First-principles data

SiO2 (silicon(IV) oxide) (P21/c), (100)-plane biaxial strain: +1.5% | r²SCAN | lattice strain Δd/d0 of the (100) planes -0.977 %